Calculated properties

* tetragonal MoSi2 (space group I4/mmm, #139), P at a vacancy trap on the Mo sublattice: RPBE on rescaled r2SCAN geometries (remark: not checked against measurements) log10 of the vacancies per host atom needed to trap half of the P (100 °C) -51.9, log10 of the vacancies per host atom needed to trap half of the P (400 °C) -29.1, log10 of the vacancies per host atom needed to trap half of the P (800 °C) -18.6
* Al(CH3CH(CH2)CH3)2(dmap) adsorbed on Al-terminated Ni2Al3(10-11), dmap: 1-dimethylamino-2-propoxide: rev-vdW-DF2 zero-point energy change on adsorption -0.02 eV, net Bader charge on the adsorbate -0.66 e, work function change on adsorption (one adsorbate per 1.93 nm²) -0.52 eV, highest harmonic wavenumber of the adsorbate 3028 cm-1
* zinc on the hafnium site near the interface of a-HfO2 on a-InGa3Zn2O8, 1.3 Å inside a-HfO2 from interface #2, 6 oxygen neighbours, Fermi level at the amorphous InGa3Zn2O8 VBM, relative to bulk hcp Zn and hcp Hf: hybrid DFT (HSE06) (remark: one site in one model; not converged with the cell's size; a hybrid's energy for a metal is a doubtful reference; not checked against measurements) formation energy (charge +2) 6.58 eV, formation energy (charge -2) 12.33 eV
* non-polar orthorhombic (Pbcn) HfO2 with Tb on 6.25% of the cation sites and compensating vacancies on 1.56% of the O sites, stress-free, one quasi-random Hf30Tb2O63 cell: HSE06 on r2SCAN+rVV10 geometries (remark: not checked against measurements; 4f levels left out) calculated band gap (counting any defect levels) 5.0 eV